Computed values

| Formula | Symmetry | Method | Energy relative to the P43212 structure [meV/atom] |
|---|---|---|---|
| hexagonal diamond silicon | P63/mmc | RPA@r²SCAN | -163.7 |